DFT results

* hydroxylated α-cristobalite SiO2(101) (single silanols, 4.9 OH/nm²), band of the antisymmetric C-H stretch of CH3 bonded to Si (6 modes per cell) at the reacting site before the step O-SiMe3* + Sn(NMe2)4 → O-Sn(NMe2)3* + SiMe3(NMe2) (earlier: SiMe3(NMe2) binds at O-H and loses NMe2 as HNMe2), 1.6 nm² surface cell: rev-vdW-DF2 (remark: not checked against measurements) infrared intensity (per cell, field normal to the surface) 14 km/mol